Simulation summary

Task: estimate the PBEsol result for monoclinic AgIn in C2/m.
Answer: compression modulus 69 GPa